Calculated properties

We ran HSE06 at r2SCAN's lattice on Si on Al's site next to a vacancy of N in wurtzite AlN in P63mc (charge +1, Cs symmetry) and found that its mean Si–N distance (defect Si to 3 N neighbours) is 1.792 Å.